When Na4Si3Ge (Pmm2, no. 25) (+1% biaxial strain in the (010) plane) is calculated with PBEsol, the density of states within about 0.2 eV of the Fermi level is 0.270 states/eV per atom, the energy relative to the unstrained cell is 1.268 meV/atom and the mean in-plane stress, positive in tension is 0.803 GPa.
When SrMg2Pd (Cmcm, no. 63) (on the lattice of SrMg2Cu) is calculated with r2SCAN (remark: doubtful: the k-mesh, or the interpolation on it, may be too coarse), the density of states within about 0.2 eV of the Fermi level is 0.620 states/eV per atom.
We ran PBEsol on W5Cr4 (I4/mmm, no. 139) and found that its density of states within about 0.2 eV of the Fermi level is 0.572 states/eV per atom.
When Mg4LaAl3 (P4/mmm, no. 123) (-2% biaxial strain in the (100) plane) is calculated with revTPSS, the density of states within about 0.2 eV of the Fermi level is 0.366 states/eV per atom.